Simulation summary

oxygen vacancy in low-density amorphous InGaZnO$_{4}$ (5.24 g/cm³), 168-atom sample no. 8 / HSE06 (relaxed in HSE06) + transition-state theory with r2SCAN prefactors (remark: a learned potential made the glass; not checked against measurements) / log10 of the defect's diffusivity in cm²/s (at 100 °C, Fermi level at the conduction band minimum, with trapping at charge 0): -24.7 / log10 of the defect's diffusivity in cm²/s (at 200 °C, Fermi level at the conduction band minimum, with trapping at charge 0): -19.7 / log10 of the defect's diffusivity in cm²/s (at 300 °C, Fermi level at the conduction band minimum, with trapping at charge 0): -16.4 / log10 of the defect's diffusivity in cm²/s (at 400 °C, Fermi level at the conduction band minimum, with trapping at charge 0): -14.2